α-cristobalite SiO2(101) surface with 4.9 single silanol groups per nm², band of the symmetric Si-Cl stretch of Cl bonded to Si (one mode per cell) at the reacting site after the step O-SiMe3* + Si2Cl6 → O-Si(SiCl3)Cl2* + SiMe3Cl (earlier: SiMe3(NMe2) binds at O-H and loses NMe2 as HNMe2; SiCl3 = trichlorosilyl), 1.6 nm² cell by DFT (PBEsol) (remark: not checked against measurements; the product may have lower forms; less sure, as it couples to atoms that were held) → IR intensity per cell with the field normal to the surface 0.4 km/mol